| Compound | Space group | Case | Functional | Remark | Result | experiment |
|---|---|---|---|---|---|---|
| AuI | Cmcm | - | rev-vdW-DF2 | - | crystal density 8.61 g/cm^3; energy relative to competing phases 168 meV per atom | AuI (tetragonal, P42/ncm): density = 8.25 g/cm³ |
| Co3Be2Si | P-3m1 | - | DFT-r2SCAN | - | average formation energy E_f for a vacancy set 2.07 eV | - |
| Sc8Al | Cmcm, No. 63 | - | DFT-r2SCAN | the magnetic order is undecided | maximum atomic magnetic moment μ_max 0.38 Bohr magnetons; magnetization 0.05 T; abs((N_↑ − N_↓)/(N_↑ + N_↓)) at EF 35 %; energy gain of the FM state over the most stable alternative spin configuration -3 meV per magnetic atom | - |
| Ni3V2O8 | P21/c | - | r2SCAN+U | - | crystal density 4.57 g/cm^3; energy relative to competing phases 62 meV per atom | Ni3V2O8 (Cmce): density = 4.86 g/cm³ (powder, X-ray density, X-ray and neutron diffraction) |
| PbYIn9Hf(BO3)12 | P3, No. 143 | - | DFT-r2SCAN | - | average volume per atom 11.0 A^3/atom | - |
| YMg5 | P21/m, No. 11 | (013) face | DFT-r2SCAN | - | surface energy σ 0.86 J/m² | - |
| InGaS3 | Pnnm | - | r2SCAN+rVV10 | - | enthalpy of formation -0.80 eV/atom | - |
| Cs2MgGeS4 | P42/nnm | (100) surface | HSE06, as a correction to r2SCAN+rVV10 | - | ionization energy (HSE06) 4.73 eV; E_vac − E_CBM (HSE06, most stable face) 2.13 eV | - |